crystal  symmetry  functional  remark  bulk over shear modulus  longitudinal sound speed [km/s]  transverse sound speed [km/s]  mean sound speed [km/s]  Debye temperature [K]  minimum lattice thermal conductivity [W/(m K)]
Ba2YPdO6  Fm-3m  DFT (r2SCAN)  metallic, and in good metals electrons carry most of the heat  1.88  6.10  3.41  3.79  463  1.2